When the zinc gallium nitride Zn3GaN3 (space group P21/c, No. 14) is calculated with DFT (r2SCAN), the D_calc is 6.28 g/cm3, the energy relative to competing phases is 40 meV/atom and the cohesive energy per atom is 3.26 eV per atom.
When MgSb2SiTe6 (space group P-3, No. 147) is calculated with r²SCAN+rVV10, the D_calc is 5.63 g/cm3, the energy relative to competing phases is 43 meV/atom, the cohesive energy per atom is 2.99 eV per atom and the DOS at the Fermi level is 0.51 per eV per atom.
When the aluminum vanadium nitride AlV8N9 (space group R-3m, No. 166) is calculated with DFT (r2SCAN), the D_calc is 6.12 g/cm3, the energy relative to competing phases is 33 meV/atom, the cohesive energy per atom is 6.02 eV per atom and the DOS at the Fermi level is 0.11 per eV per atom.
We ran DFT (r2SCAN) on GaOsO4 (space group Cmmm) and found that its D_calc is 8.65 g/cm3, its energy relative to competing phases is 49 meV/atom and its cohesive energy per atom is 5.18 eV per atom.
We ran DFT (r2SCAN) on the manganese nickel platinum silicide Mn2NiPtSi2 (space group Pmc21, No. 26) and found that its D_calc is 8.81 g/cm3, its energy relative to competing phases is 7 meV/atom, its cohesive energy per atom is 4.94 eV per atom and its DOS at the Fermi level is 0.32 per eV per atom.
We ran r²SCAN+rVV10 on Cd4TeSe3 (space group P-4m2) and found that its D_calc is 5.66 g/cm3, its energy relative to competing phases is 10 meV/atom and its cohesive energy per atom is 2.66 eV per atom.
We ran DFT (r2SCAN) on the Ta-V-In compound TaV2In (space group Pm-3m, No. 221) and found that its D_calc is 9.62 g/cm3, its energy relative to competing phases is 10 meV/atom and its cohesive energy per atom is 5.03 eV per atom.
When Ga2AlB3 (space group P-3m1) is calculated with DFT (r2SCAN), the D_calc is 4.85 g/cm3, the energy relative to competing phases is 139 meV/atom, the cohesive energy per atom is 4.54 eV per atom and the DOS at the Fermi level is 0.20 per eV per atom.